[HSE06] BaSrGeSe4 in P21/m: calculated widest gap near the Fermi level = 2.537 eV, calculated gap between filled and empty levels = 2.537 eV
[SOGGA] Ca₃La₄ in I4/mmm, (101) face, 7.4 Å film: work function = 2.8 eV
[HSE06] LaZn₃In in C2/m: density of states within about 0.4 eV of the Fermi level = 0.372 states/eV per atom
[r2SCAN] Hf₃RhPd₂Al₃, film with its surfaces parallel to the (101̄0) planes, about 12 Å thick (on the ordered crystal's own axes): density of states within about 0.2 eV of the Fermi level = 0.672 states/eV per atom
[r2SCAN] HfZr₄N in P1̄, (110) face, 7.4 Å film: work function = 3.6 eV
[r2SCAN] Na₂GeS₃ in P2₁/c: energy of formation = -1.0 eV/atom
[PET-OMat-S (machine-learned potential)] SrPd6In6 in C2/m, neutral Pd interstitial, 26-atom cell, from the pure elements: defect formation energy = 0.7 eV
[TM] SrPt₂GaAl in I4̄m2, point defect Co_{Pt}, 1 in 10 (remark: doubtful: it includes the strain energy of another functional's geometry): substitution energy = 1.9 eV
[HSE06] CaRhGa₃ in I4mm, point defect V_{Ga} (q = 0) (8-fold site), 25-atom cell, from the pure elements (remark: doubtful: it includes the strain energy of another functional's geometry): defect formation energy = 1.4 eV
[HSE06] ordered Ba₀.₅Ca₀.₅ in P4/nmm, (100) face, 9.3 Å film (remark: doubtful: it includes the strain energy of another functional's geometry): surface energy = 0.4 J/m2
[HSE03] ZrIrCu in Cmcm, (100) face, 6.3 Å film: work function = 4.4 eV
[TM] Ag₁₃In₂ in P1̄ (remark: doubtful: it includes the strain energy of another functional's geometry): energy of formation = 0.0 eV/atom
[PBEsol] K2TiBr4I2 in C2/m, (001) surface, 18.7 Å film: electron affinity = 4.7 eV
[rVV10] LaCu2Sb2Se2O4 in I4/mmm, Au substituting for Cu, 1 in 8: substitution energy = 0.8 eV
[r2SCAN0] silicon monophosphide in Pnnm: median energy of the optical transitions = 5.661 eV
[PBEsol] Hf₂Pt₂AlSb in I4̄2d, (110) face, 4.4 Å film: surface energy = 1.9 J/m2
[r2SCAN] Ta₃Ru in P4/mmm, point defect Ag_{Ru}, 1 in 8 (remark: doubtful: it includes the strain energy of another functional's geometry): substitution energy = 2.6 eV
[PET-OMat-S (machine-learned potential)] LiZn₃Sc₈Ni₄ in I4/mmm: volume = 17 Å³/atom
[r2SCAN] NbW₃ in P4₂/mmc, point defect Sn_{Nb}, 1 in 8: density of states within about 0.4 eV of the Fermi level = 0.553 states/eV per atom
[PBEsol] FePtCuNi2 in Pm: mean distance from Ni to its 12 nearest neighbours = 2.543 Å, mean distance from Cu to its 12 nearest neighbours = 2.558 Å
[M06-SX] BaCaTe4 in P4/nbm: calculated widest gap near the Fermi level = 1.209 eV, calculated gap between filled and empty levels = 1.209 eV
[r2SCAN] Cs₂Tl₃Cl₅ in C2/m, (010) face, 9.1 Å film: calculated band gap = 4.1 eV
[HSE06] Hf3Si2 in P4/mbm, Pd substituting for Si, 1 in 12: density of states within about 0.4 eV of the Fermi level = 0.536 states/eV per atom
[HSE06] BaAgSi in P63/mmc, (11-20) surface, 10.9 Å film (remark: doubtful: it includes the strain energy of another functional's geometry): surface energy = 0.7 J/m2
[WC] WIr in P4/mmm, (110) face, 5.8 Å film: calculated band gap = 0.0 eV
[BEEF-vdW] Sr₂NiCu₃Si₂ in P3m1, point defect Si_{Cu} (q = 0) (site 1 of 3), 32-atom cell, from the pure elements (remark: doubtful: it includes the strain energy of another functional's geometry): defect formation energy = 0.3 eV
[r2SCAN+rVV10] SnPtSe₄ in P3̄m1, point defect Sb_{Sn}, 1 in 4: substitution energy = 0.8 eV
[r2SCAN] CaRhIrSn₂ in P4/nmm, (100) face, 8.8 Å film: mean distance to the nearest neighbour = 2.698 Å, distance between the film's outermost nuclei = 7.194 Å, shortest distance between two atoms = 2.565 Å
[r2SCAN+SOC] Mg₆Ir₂Ag in P3̄m1, (112̄0) face, 9.1 Å film: density of states within about 0.2 eV of the Fermi level = 0.452 states/eV per atom
[r2SCAN+SOC] CaRhZn in Pnma, (010) face, 6.6 Å film (remark: doubtful: it includes the strain energy of another functional's geometry): surface energy = 1.1 J/m2
[rigid-ion Morse (force field)] Zr₄TiSn₃O₁₆ in Pmm2: volume = 12 Å³/atom
[r2SCAN] B20 nickel monosilicide in P2₁3, point defect Ga_{Si}, 6.25% Ga: lattice constant a = 4.471 Å, mean distance from the doped site to its 7 nearest neighbours = 2.461 Å, change in volume per atom = 0.386 %